First-principles data

Q: What does ωB97M-V/C-PCM//B3LYP-D4 give for the aqueous cleavage of the Si-O bond of Si(OH)-O at a corner of the prism Si6O9, on the edge between its two triangles, whose other corners bear H (a cluster model of SiO2) by HF2⁻ (3 added explicit waters, c(etchant) = 1 mol/L, along the associative path) (remark: this method missed its lab check)?
A: The Gibbs energy barrier at 25 °C (largest rise from the reactants or any minimum reached first) is 60.5 kJ/mol and the log10 of the Eyring rate per bond in s⁻¹ (25 °C, 1 mol/L of etchant) is 2.2.

Q: What does ωB97M-V/SMD//B3LYP-D4 give for the cleavage of the Si–O bond by aqueous OH⁻ in the Si(OH)2F-OSiH3 cluster model of SiO2 (1 further explicit water, etchant at 1 mol/L, associative path) (remark: this method missed its lab check; with so few waters the separated reactants lie too high, so the etchant seems too reactive)?
A: The Gibbs energy barrier at 25 °C (largest rise from the reactants or any minimum reached first) is 48.2 kJ/mol and the log10 of the Eyring rate per bond in s⁻¹ (25 °C, 1 mol/L of etchant) is 4.3.

Task: estimate the LC-ωPBE-D3(BJ)/SMD//B3LYP-D4 result for the aqueous cleavage of the Si-N bond of Si(NH2)3-NHSiH3 (a cluster model of silicon nitride) by acetic acid (3 additional explicit H₂O, etchant at 1 mol L⁻¹, alternative pathway (associative) rather than the lowest found) (remark: this method missed its lab check; ωB97M-V's Si-N barriers are far below those from measured etch rates).
Answer: Gibbs energy barrier at 25 °C (largest rise from the reactants or any minimum reached first) 101.7 kJ/mol

Task: estimate the PBE0-D3(BJ)/SMD//B3LYP-D4 result for the aqueous cleavage of the Al-N bond of Al(OH)2(H2O)-NHAl(OH)2(H2O) (a cluster model of AlN) by HF2⁻ with NH4⁺ (3 further explicit waters, etchant at 1 mol/L, its parts already together, a path on which the metal first binds the new group) (remark: this method missed its lab check; the metal has fewer neighbors than in many solids, so may react far more easily than its film; the metal may hold too few waters; ωB97M-V's barriers on metals are below measured ones; forms with a further bridge, which can be much lower, were left out).
Answer: Gibbs energy barrier at 25 °C (largest rise from the reactants or any minimum reached first) 39.8 kJ/mol and log10 of the Eyring rate per bond in s⁻¹ (25 °C, 1 mol/L of preassociated etchant) 5.8

Task: estimate the r2SCAN-D4/SMD//B3LYP-D4 result for the cleavage of the Ge–Si bond by aqueous OH⁻ in the GeH(GeH3)(SiH3)-SiH3 cluster model of SiGe (extra explicit H2O: 3, etchant: 1 mol/L, pathway: direct, no adduct) (remark: this method missed its lab check; ωB97M-V's barriers for Ge and SiGe are far above those from measured etch rates).
Answer: Gibbs energy barrier at 25 °C (largest rise from the reactants or any minimum reached first) 133.7 kJ/mol and log10 of the Eyring rate per bond in s⁻¹ (25 °C, 1 mol/L of etchant) -10.6

Q: What does ωB97M-V/C-PCM//B3LYP-D4 give for the aqueous cleavage of the Ga-As bond of Ga(OH)2(H2O)-AsH2 (a cluster model of GaAs) by acid hydrolysis with H3O⁺ (2 further explicit waters, etchant at 1 mol/L, hydrolysis) (remark: this method missed its lab check; the metal has fewer neighbors than in many solids, so may react far more easily than its film; the metal may hold too few waters; ωB97M-V's barriers on metals are below measured ones)?
A: The Gibbs energy barrier at 25 °C (largest rise from the reactants or any minimum reached first) is 87.1 kJ/mol and the log10 of the Eyring rate per bond in s⁻¹ (25 °C, 1 mol/L of etchant) is -2.5.

Task: estimate the r2SCAN-D4/SMD//B3LYP-D4 result for Si-H scission by OH⁻ (aq., Si(OSiH3)2(SiH3)-H cluster for native Si oxide) (3 added explicit waters, c(etchant) = 1 mol/L, along the associative path) (remark: this method missed its lab check).
Answer: Gibbs energy barrier at 25 °C (largest rise from the reactants or any minimum reached first) 34.3 kJ/mol and log10 of the Eyring rate per bond in s⁻¹ (25 °C, 1 mol/L of etchant) 6.8

Q: What does DLPNO-CCSD(T)/CBS//B3LYP-D4 plus ωB97M-V/SMD solvation give for the aqueous cleavage of the Si-N bond of Si(NH2)3-NH2 (a cluster model of silicon nitride) by water (helped by H3PO4) (3 further explicit waters, etchant at 1 mol/L, associative path) (remark: this method missed its lab check; ωB97M-V's Si-N barriers are far below those from measured etch rates)?
A: The Gibbs energy barrier at 25 °C (largest rise from the reactants or any minimum reached first) is 44.3 kJ/mol and the log10 of the Eyring rate per bond in s⁻¹ (25 °C, 1 mol/L of etchant) is 5.0.

Task: estimate the LC-ωPBE-D3(BJ)/SMD//B3LYP-D4 result for the oxidation of the Ge–S bond in the GeS2 cluster model GeH2(OH)-SGeH3 by H2O2 in aqueous solution (3 additional explicit water molecules, 1 M etchant, stepwise oxidation) (remark: this method missed its lab check; leaves out a competing branch in which the oxidant splits; B3LYP-D4 and ωB97M-V disagree, so the saddle may be misplaced).
Answer: Gibbs energy barrier at 25 °C (largest rise from the reactants or any minimum reached first) 192.2 kJ/mol and log10 of the Eyring rate per bond in s⁻¹ (25 °C, 1 mol/L of etchant) -20.9

Task: estimate the LC-ωPBE-D3(BJ)/SMD//B3LYP-D4 result for the hydrolytic cleavage of the Si-C bond in aqueous Si(CH3)3-CH3 (a cluster representing a low-k OSG dielectric) (3 further explicit waters, in pure water, dissociative path) (remark: this method missed its lab check).
Answer: Gibbs energy barrier at 25 °C (largest rise from the reactants or any minimum reached first) 219.4 kJ/mol and log10 of the Eyring rate per bond in s⁻¹ (25 °C, in pure water) -25.6

Task: estimate the LC-ωPBE-D3(BJ)/SMD//B3LYP-D4 result for the hydrolysis of the Ge-Ge bond in Ge(GeH3)2(OH)-GeH3 (a cluster model of germanium) in aqueous solution (direct mechanism in pure water, no adduct, 3 extra explicit H2O, alternative to the lowest-energy path found) (remark: this method missed its lab check; the vibrations don't confirm a saddle; ωB97M-V's barriers for Ge and SiGe are far above those from measured etch rates).
Answer: Gibbs energy barrier at 25 °C (largest rise from the reactants or any minimum reached first) 159.0 kJ/mol

Task: estimate the r2SCAN-D4/SMD//B3LYP-D4 result for the aqueous cleavage of the Sc-O bond of Sc(OH)2(H2O)-OSc(OH)2(H2O) (a cluster model of Sc2O3) by HF (3 further explicit waters, etchant at 1 mol/L, an alternative to the lowest path found, a path on which the metal first binds the new group) (remark: this method missed its lab check; the metal has fewer neighbors than in many solids, so may react far more easily than its film; the metal may hold too few waters; ωB97M-V's barriers on metals are below measured ones; forms with a further bridge, which can be much lower, were left out).
Answer: Gibbs energy barrier at 25 °C (largest rise from the reactants or any minimum reached first) 47.6 kJ/mol

Q: What does r2SCAN-D4/SMD//B3LYP-D4 give for the H3O⁺-assisted cleavage of the Si-O bond in the HSQ model cluster SiH2(OH)-OSiH3 by aqueous HF (1 M pre-complexed etchant, +3 explicit H2O, associative route) (remark: this method missed its lab check)?
A: The Gibbs energy barrier at 25 °C (largest rise from the reactants or any minimum reached first) is 56.8 kJ/mol and the log10 of the Eyring rate per bond in s⁻¹ (25 °C, 1 mol/L of preassociated etchant) is 2.8.

Q: What does LC-ωPBE-D3(BJ)/SMD//B3LYP-D4 give for the ring opening of Si(OH)2O(SiH2O)2 (a cluster model for strained SiO2) by H3PO4 in water at the Si–O bond of Si(OH)2-O (3 added explicit waters, c(etchant) = 1 mol/L, along the associative path) (remark: this method missed its lab check)?
A: The Gibbs energy barrier at 25 °C (largest rise from the reactants or any minimum reached first) is 73.6 kJ/mol and the log10 of the Eyring rate per bond in s⁻¹ (25 °C, 1 mol/L of etchant) is -0.1.

Task: estimate the ωB97M-V/SMD//B3LYP-D4 result for Ga–O bond cleavage in the Ga silicate cluster model [Ga(OH)3-OSi(OH)3]⁻ by HF2⁻ in aqueous solution (pathway with the entering group first bound to the metal, at 1 M etchant with 3 more explicit waters) (remark: this method missed its lab check; continuum solvation is poor at so high a charge; the metal has fewer neighbors than in many solids, so may react far more easily than its film; the metal may hold too few waters; ωB97M-V's barriers on metals are below measured ones; forms with a further bridge, which can be much lower, were left out).
Answer: Gibbs energy barrier at 25 °C (largest rise from the reactants or any minimum reached first) 42.7 kJ/mol and log10 of the Eyring rate per bond in s⁻¹ (25 °C, 1 mol/L of etchant) 5.3

Task: estimate the r2SCAN-D4/SMD//B3LYP-D4 result for the Si-N cleavage reaction in the SiN_x wet etch by aqueous HCl (model cluster SiF3-NHSiH3) (1 M pre-complexed etchant, +3 explicit H2O, associative route) (remark: this method missed its lab check; ωB97M-V's Si-N barriers are far below those from measured etch rates).
Answer: Gibbs energy barrier at 25 °C (largest rise from the reactants or any minimum reached first, even off the path) 65.6 kJ/mol and log10 of the Eyring rate per bond in s⁻¹ (25 °C, 1 mol/L of preassociated etchant) 1.3